According to MACE-MPA-0 (machine-learned potential), Mn₂Ga₃ in P4/m, #83 (remark: without LO-TO splitting) has a highest phonon wavenumber at q = 0 (without LO–TO splitting) of 207 cm⁻¹.